Crystal  Symmetry  Theory  44 component of the elastic stiffness tensor in Voigt notation [GPa]  55 component of the elastic stiffness tensor in Voigt notation [GPa]  66 component of the elastic stiffness tensor in Voigt notation [GPa]
orthorhombic CN  Pnnm, no. 58  r2SCAN meta-GGA  297  465  403